ZrCoNiSn (F-43m) by r2SCAN -> electron occupation of the 4d subshell per zirconium atom 3.3, centroid of the occupied Zr 4d PDOS (EF = 0) -3.03 eV, electron occupation of the 3d subshell per cobalt atom 7.8, centroid of the occupied Co 3d PDOS (EF = 0) -2.61 eV, electron occupation of the 3d subshell per nickel atom 8.9, centroid of the occupied Ni 3d PDOS (EF = 0) -2.32 eV
Sr4ZnGa2 (I4/mmm) by r2SCAN -> calculated electronic band gap 0.00 eV
BaZr2N3 (Immm) by r2SCAN -> mean net atomic charge of Ba from Bader analysis 1.26 e, mean net atomic charge of Zr from Bader analysis 2.12 e, mean net atomic charge of N from Bader analysis -1.83 e
W3MoTe2Se4S2 (P3m1) by r2SCAN+rVV10 -> real relative permittivity (n² − k²) at 633 nm 19, imaginary part of the dielectric constant at a wavelength of 633 nm 7.8
C6H8N10S2Zn (P-1) by HSE06 -> calculated electronic band gap 4.46 eV
LuCrO2 (P2/c) by r2SCAN -> mean Cr spin moment together with the spin it induces in its surroundings 4.28 Bohr magnetons
VRhGa (P-62m) by r2SCAN -> shortest Rh–Ga bond length 2.53 angstrom, shortest V–Rh bond length 2.61 angstrom
KBiHg2F8 (Pmmm) by r2SCAN -> ΔE(VB1–VB2) 0.24 eV